1. Sr2SiO4 in Fddd: LDA heat of formation -3.4 eV/atom [experimental value: Sr2SiO4 (phase not stated): formation enthalpy = -549.99 kcal/mol (298 K)]
2. ScAgSe2 in No. 10: r²SCAN heat of formation -1.3 eV/atom
3. Mg3CdZn2O6 in No. 156: LDA (remark: doubtful: it includes the strain energy of another functional's geometry) heat of formation -2.2 eV/atom
4. ordered VSi0.75Ge0.25 in No. 146: HSE heat of formation -0.5 eV/atom
5. PbBe4SSe4 in I-4m2: GGA-PBEsol heat of formation -0.7 eV/atom
6. Mg2NH in No. 166: PBEsol+D3 (remark: doubtful: it includes the strain energy of another functional's geometry) heat of formation -0.6 eV/atom
7. FeRu2Co3Ga6 in No. 12: SevenNet-l3i5 (machine-learned potential) heat of formation -0.3 eV/atom
8. VZr2S3Se3 in No. 156: rVV10 heat of formation -1.2 eV/atom